Calculated properties

compound & case & theory & remark & adsorption energy (negative if bound) [eV] \\
\hline
O2 adsorbed on amorphous SiO2 with 4.1 Si-CH3 per nm² & coverage 0.69 per nm², intact & HSE06-D3//r²SCAN+rVV10 & not checked against measurements; one small patch, and a learned potential made the glass; at best metastable, as a reacted form is lower in r2SCAN+rVV10 & -0.10 \\